Task: estimate the r2SCAN+rVV10 result for the reaction SiMe2(NMe2)2 → SiC6H18N2(H)* (in which the surface's O-H bond parts, with what it took from the surface in brackets; SiMe2(NMe2)2 = bis(dimethylamino)dimethylsilane) on TiN(111), with a full layer of O in the places of the next N, and H on one O in three (0.93 nm² cell).
Answer: length of the new N-H bond in the product 1.10 Å

Q: What does r2SCAN+rVV10 give for the etch step *NH + HCl(g) → Cl (on 1 Ta) + *NH-H (HCl splitting its H-Cl bond; once the site has reacted with 1 HCl) on bare cubic TaN(100), distorted (1.54 nm² surface cell) (remark: the ideal slab's distortion is peculiar to this cell)?
A: The length of the new N-H bond in the product is 1.02 Å.

Task: estimate the r2SCAN+rVV10 result for the etch step (*N)SiF3 + H2(g) → *NH + SiHF3(g) (H2 breaking the last Si-N back bond; once the site has reacted with 2 HF; the site also has a dative bond) on β-Si3N4(0001) slab capped with 6.0 NH2/nm² and 6.0 NH/nm² (1.50 nm² surface cell) (remark: the reference surface relaxed to a lower form).
Answer: length of the new N-H bond in the product 1.01 Å